With DFT (PBEsol), we obtain for NaGe₅ (#113) (uniaxial strain ε = +2% along [110]) a D(E) averaged from about 0.4 eV below to about 0.4 eV above E_F of 0.207 states/eV per atom and a uniaxial stress (tension positive) of 2.447 GPa.

Calculations on Fe3CoNi8 (Pmmm) (-0.75% biaxial strain in the (100) plane) with DFT (PBEsol) yield a D(E) averaged from about 0.4 eV below to about 0.4 eV above E_F of 0.838 states/eV per atom, a spin polarization around the Fermi energy of -53.89 %, a largest on-site spin moment of 2.794 μB, a total energy per atom referenced to zero strain of 1.093 meV atom⁻¹ and a ⟨σ_∥⟩ (tension positive) of -2.255 GPa.

Calculations on SnSiGe2 (Pm) with DFT (r2SCAN) yield a D(E) averaged from about 0.4 eV below to about 0.4 eV above E_F of 0.044 states/eV per atom.

With DFT (PBEsol), we obtain for W₂TeReO₁₂ (#47) a D(E) averaged from about 0.4 eV below to about 0.4 eV above E_F of 0.148 states/eV per atom.